Calculated properties

[r2SCAN meta-GGA] amorphous ternary oxide containing indium and zinc in a mole ratio of 2 to 1, O atom (bonded to 4 In at 2.12 to 2.40 Å), defect-free quenched configuration #4 (remark: such values missed their lab check; a learned potential made the glass; the sign means little, as η is near 1): quadrupole coupling C_Q of ¹⁷O = 2.33 MHz, field-gradient asymmetry η = 0.95
[rev-vdW-DF2//r2SCAN+rVV10] Nb(110) + 9.8 I/nm² (adsorbed on the bare surface), removal of one surface atom as NbI(g), A = 0.92 nm² per surface cell (remark: not checked against measurements; a rebuilt layer, which a real surface needn't reach; an upper bound): removal energy (at the easiest site found, with any ligands taken from the surface) = 6.09 eV
[rev-vdW-DF2 with HSE06 band edges] γ-indium monoselenide (R3m), interstitial Ni, μ_i = μ_i(pure element) for every species (remark: a lower state may be missing; not checked against measurements): formation energy with Fermi level in mid gap = 1.05 eV, most stable charge with Fermi level in mid gap = 0.00 e
[HSE06//r2SCAN+rVV10] HBr-modified α-MoO3(010) (3.1 molecules/nm² adsorbed on the bare surface), removal of one surface atom as H2O(g), A = 1.29 nm² per surface cell (remark: not checked against measurements; a rebuilt layer, which a real surface needn't reach; an upper bound; the slab may be too thin): removal energy (at the easiest site found, with any ligands taken from the surface) = 0.99 eV
[r2SCAN+rVV10] metal–ferroelectric–metal stack (P4mm PbZr0.5Ti0.5O3 (001) film, TiN (001) electrodes, short-circuited), 17 cation planes thick, ending in PbO, ordered alloy, rock-salt TiN strained to fit the film, abrupt single-domain model, planes counted from the interface that the polarization points away from (remark: not checked against measurements; the electrode is strained by up to 5.5%): density of states at the Fermi level in cation plane 7 = 2.4e-05 per eV per cation, density of states at the Fermi level in cation plane 8 = 6.5e-06 per eV per cation, density of states at the Fermi level in cation plane 9 = 1.2e-05 per eV per cation, density of states at the Fermi level in cation plane 10 = 4.2e-06 per eV per cation, density of states at the Fermi level in cation plane 11 = 0.00010 per eV per cation, density of states at the Fermi level in cation plane 12 = 7.5e-05 per eV per cation
[harmonic transition-state theory on r2SCAN+rVV10//rev-vdW-DF2] AlClI3* → AlI3* + Cl*, Al/Cu-terminated θ-CuAl2(101) (remark: the same calculation in rev-vdW-DF2 missed its lab check on barriers; the path may rise further; only an estimate, as no saddle converged; further bonds break past the saddle): log10 of the forward rate constant in s⁻¹ (200 °C) = 10.8, log10 of the forward rate constant in s⁻¹ (300 °C) = 11.1, log10 of the forward rate constant in s⁻¹ (400 °C) = 11.3, log10 of the backward rate constant in s⁻¹ (300 °C, per site at unit coverages) = 2.7
[PBEsol ΔSCF on HSE06 geometries] amorphous SiO2 on amorphous InGaZnO4 (model 2), added F atom (bonded to 1 Ga at 2.12 Å, 1 Zn at 2.14 Å and 1 In at 2.20 Å; 3.5 Å into the amorphous InGaZnO4 from the interface) at an O vacancy with added F (charge +1; 3.5 Å into the amorphous InGaZnO4 from the interface) in a stack (remark: atoms' shifts narrowly missed their lab check; one small model of the interface): core-level F 1s binding energy (from the valence band maximum of amorphous InGaZnO4, calibrated to one measured line) = 684.32 eV
[HSE06 (relaxed in HSE06)] interstitial H in amorphous In2O3 (in cells of 150 atoms), mean across sites (remark: a learned potential made the glass; not checked against measurements): lowest single-hop barrier (charge +1, the proton moves to another O) = 0.78 eV
[HSE06 ΔSCF on r2SCAN+rVV10 geometries] (2×1)-reconstructed Ge(100) surface with each dimer atom capped by one H, surface Ge atom (bonded to 3 Ge, and to Si of the adsorbate; 0.1 Å above the adsorbate-free surface's top heavy atom) beside the adsorbed product of the step Ge-H* + SiH(NMe2)3 → Ge-SiH(NMe2)2* + HNMe2, coverage = 0.78/nm2 (remark: its lab check passed, but had no case like this; a 3p hole stands in for the 3d one; the product may have lower forms): core-level Ge 3d5/2 binding energy (from the vacuum level of the adsorbate-free surface, calibrated to one measured line) = 33.59 eV, core-level Ge 3d5/2 binding-energy shift (relative to the substrate's own line) = -0.12 eV
[HSE06 hybrid DFT] an adatom of Al on free-standing monolayer 1T-SnS2 (remark: the same atoms are lower as another defect; such sites, shapes and spins missed their lab check): net spin moment (charge -1) = 0.0 μB, distance from the Al atom to its nearest neighbour, S (charge -1) = 2.21 Å, Bader charge of the Al atom (charge -1) = 2.24 e
[LAK on r2SCAN geometries] amorphous In-Ga-Zn oxide (In:Ga:Zn = 2:3:1), O atom (bonded to 2 In, 1 Ga and 1 Zn; 3.59 Å from the defect) at interstitial H (charge -1; as a hydroxyl; nearest metals Ga at 2.6 Å, Ga at 2.6 Å, Ga at 2.8 Å, Ga at 3.4 Å and Zn at 3.4 Å) (remark: such values missed their lab check; a learned potential made the glass; it may ionize in a larger cell; metals trap two of the electrons, and in HSE06 such forms are almost never as stable as charge +1): quadrupole coupling C_Q of ¹⁷O = -2.54 MHz
[PBEsol on r2SCAN geometries] HfB2 (hafnium diboride) (P6/mmm), interstitial Mn (remark: not checked against measurements; may not be converged with the cell's size; it pushes an atom of B off its site): solution energy (against bulk Mn) = 8.67 eV
[r2SCAN on HSE06 geometries] ZB gallium arsenide, Ir at the Ga position, charge +1, spin 1/2, about C3v symmetry, nucleus: Ga with 4 As at 2.45 to 2.46 Å, 8.07 Å from the atom with the most spin, mean of 3 alike (remark: sensitive to the k-mesh): net spin on the atom (in its Voronoi cell) = 0.005 electrons
[ωB97M-V/SMD//B3LYP-D4] first intermediate in the aqueous oxidation of the Si-Si bond of Si(OH)3-SiH2OH (a cluster model of silicon) by H2O2, 3 further explicit waters, etchant at 1 mol/L, multistep oxidation; at this point: adduct: Si-Si Wiberg bond order (bond to the leaving group) = 0.81, intrinsic atomic orbital charge on the central Si = 1.50 e, intrinsic atomic orbital charge on the leaving Si = 0.72 e
[DD-PBE0 on HSE06 geometries] alpha-alumina, C at the Al position paired with Zr at the Al position, charge +1, spin 1/2, about C3 symmetry, nucleus: Al with 6 O at 1.84 to 1.96 Å, 2.96 Å from the atom with the most spin, mean of 3 alike (remark: this charge is never the stable one): quadrupole coupling eQVzz/h of ²⁷Al = 5.46 MHz, net spin on the atom (in its Voronoi cell) = 0.003 electrons
[HISS] a Ge dangling bond (backed by two Ge and one O) with Al in place of the Ge near the interface of GeO2 on Ge(001), 0.8 Å into the Ge from interface 1 (remark: one site in one model; the defect moves or rebonds away from this site; the same calculation in HSE06 missed its lab check): transition level above valence band of Ge (-1/-2) = 0.19 eV
[rev-vdW-DF2] clean low-quartz SiO2(0001) terminated by siloxane bridges, band of the symmetric Si-C stretch of CH3 bonded to Si (mixed with the motion of the slab's own bonds; one mode per cell) at the reacting site after the step SiMe3(NMe2) → SiMe3* + NMe2*, A_cell = 1.4 nm² (remark: not checked against measurements; the product may have lower forms; less sure, as it couples to atoms that were held): infrared intensity (per cell, field normal to the surface) = 8.8 km/mol
[HISS] fluorine incorporated in place of oxygen in an amorphous oxide of In, Ga and Zn in the atomic ratio 1:3:6, O site, d(O–Zn) = 1.92, 1.97 Å, d(O–Ga) = 2.03 Å and d(O–In) = 2.23 Å in the defect-free cell (remark: a learned potential made the glass; not checked against measurements; one site in one model; a lower form of another sort isn't counted): Fermi level, counted upwards from the conduction band minimum, at which the ion takes two electrons and parts into a neutral O vacancy and a distant ion (charge +1) = 0.14 eV
[HSE06 on r2SCAN geometries] amorphous oxide with a metal composition of In:Ga:Zn = 1:1:2, O atom (bonded to 1 In, 1 Ga and 1 Zn at 1.83 to 2.11 Å), defect-free quenched configuration #8 (remark: such values missed their lab check; a learned potential made the glass): quadrupole coupling C_Q of ¹⁷O = -4.89 MHz
[harmonic transition-state theory on RPBE//rev-vdW-DF2] reaction Si3H8* → SiH3SiHSiH3* + H* on Si-terminated NiSi2(111) precovered with 1.7 PF3 per nm², lateral cell area: 1.15 nm²: log10 of the reaction probability per collision from the gas (300 °C, if the layer doesn't block it) = -13.0
[r2SCAN+rVV10] Au/1T-PtSe2 monolayer (single adatom) (remark: may depend on the cell and k-mesh): distance to the nearest Se atom (at the easiest hop's saddle) = 2.69 Å, height above the clean surface's outermost atom (at the easiest hop's saddle) = 1.72 Å, Bader charge (at the easiest hop's saddle) = -0.01 e, magnitude of its Hirshfeld spin moment (at the easiest hop's saddle) = 0.19 μB
[B3LYP-D4/C-PCM] first transition state in the aqueous cleavage of the Si-O bond of Si(CH3)(OH)2-OSi(OH)3 (a cluster model of a low-k organosilicate) by HF with HCl, 3 further explicit waters, etchant at 1 mol/L, its parts already together, associative path; at this point: Si-F forms and 2 H transfers: Si-O distance (bond to the leaving group) = 1.632 Å, magnitude of the imaginary frequency = 239 cm-1, Si-F distance (forming bond) = 2.195 Å, angle between the forming bond and the bond to the leaving group = 85 degrees
[PBEsol on r2SCAN geometries] Ni2Si (Pnma), Hf on Si's site (remark: not checked against measurements): solution energy (against bulk Hf and bulk Si) = 1.18 eV
[r2SCAN+rVV10] amorphous SiO_x network with stoichiometry x = 1.5 (represented by Si44O66), reaction Si-O + H2 → Si-H + H-O of one molecule with one Si-O bond, at one 1.65 Å bond picked for a low product, with the attacked Si bonded to 2 O and 2 Si, and the leaving O to 2 Si at an angle of 153° to the bond (remark: this method missed its lab check on reaction energies; the glass is a bond-switching model): free energy of reaction (each gas at 1 bar, 25 °C) = 1.11 eV, free energy of reaction (each gas at 1 bar, 400 °C) = 1.56 eV, free energy of reaction (each gas at 1 bar, 900 °C) = 2.14 eV
[TASK] interstitial carbon close to the interface of Al2O3 with the (0001) face of 4H-SiC, depth 0.5 Å in the amorphous Al2O3 from interface 2 with the C-face (000-1) 4H-SiC, bonds to 1 C and 3 Si when charged +2, to 2 Al, 1 C and 1 Si when charged -4 (remark: one site in one model; includes a wider rearrangement of the stack; involves a charge that breaks a bond of the interface's own; not converged with the cell's size; the same calculation in HSE06 missed its lab check): transition level above valence band of 4H-SiC (0/-2) = 0.99 eV, transition level above valence band of 4H-SiC (-2/-3) = 2.59 eV
[PBEsol on r2SCAN geometries] ZrC (zirconium carbide) (Fm-3m), Bi at the C position (remark: not checked against measurements): solution energy (against bulk Bi and diamond) = 6.51 eV
[HSE06 ΔSCF on r2SCAN+rVV10 geometries] clean β-Si3N4(0001) surface, C atom (bonded to H and 2 O, and to N of the surface) of intact adsorbed HCOOH, coverage = 0.67/nm2 (remark: not checked against measurements; the surface is metastable, as it has a lower form; at best metastable, as a reacted form is lower): core-level C 1s binding-energy shift (relative to C bonded to H and 2 O in gaseous HCOOH) = -1.21 eV
[r2SCAN+rVV10] amorphous Hf2Si2O5N2, reaction Hf-O + H2 → Hf-H + H-O of one molecule with one Hf-O bond, at one 1.96 Å bond picked for a low transition state, with the attacked Hf bonded to 4 O and 2 N, and the leaving O to 1 Si and 1 Hf at an angle of 131° to the bond, in the product (remark: a learned potential made the glass; other bonds change too; the attacked bond doesn't fully break): Bader charge of the attacked Hf = 2.50 e, Bader charge of the leaving O = -1.47 e, Bader charge of the molecule's attacking H = -0.56 e, Bader charge of the transferred H = 0.66 e
[rev-vdW-DF2 on r2SCAN+rVV10 geometries] amorphous Na2Si2O5, one N2 molecule, at one cell's bottleneck, in a ring of 3 Na, 3 Si and 6 O atoms, centred 1.04 Å from the nearest atom of the undisturbed glass, closest contact N to Na 2.43 Å (remark: not checked against measurements; a learned potential made the glass; bonds of the glass change; a lower path may be missing): barrier to permeation (highest point of the easiest path through the glass, relative to the free gas) = 1.61 eV, barrier to diffusion (highest point of the easiest path through the glass, relative to the lowest site) = 1.65 eV
[r2SCAN+rVV10] clean NiSi(010) surface (indexed in Pnma with b as the shortest axis), surface Ni atom (bonded to 4 Si, and to C and Co of the adsorbate; 0.1 Å above the adsorbate-free surface's top heavy atom) beside intact adsorbed CoCp(CO)2, coverage = 0.89/nm2 (remark: the thin slab distorts; the surface is metastable, as it has a lower form; partly dissociated, with a bond stretched by over 18%): shortest bond length Ni-Si = 2.26 Å, longest bond length Ni-Si = 2.33 Å, bond length Ni-C (to the adsorbate) = 2.07 Å, bond length Ni-Co (to the adsorbate) = 2.50 Å
[r2SCAN+rVV10//rev-vdW-DF2] the reaction Al(CH3)Cl2* → AlCl2* + CH3* on Al-terminated NiAl(100) (remark: this method puts whole depositions too far uphill): reaction energy (each species adsorbed separately) = 0.19 eV
[HSE06 ΔSCF on r2SCAN geometries] amorphous In-Ga-Zn oxide (In:Ga:Zn = 3:1:1), O atom (neighbours Ga at 1.90 Å (which has 5 O), In at 2.01 Å (4 O), In at 2.03 Å (5 O); 2.67 Å from the defect) at an O vacancy (charge 0; the missing O was bonded to 4 In; nearest metals In at 1.9 Å, In at 2.3 Å, In at 2.6 Å, In at 2.6 Å and In at 2.8 Å) (remark: not checked against measurements; a learned potential made the glass; it may ionize in a larger cell): core-level O 1s binding-energy shift (relative to its element's mean in the defect-free film) = -0.13 eV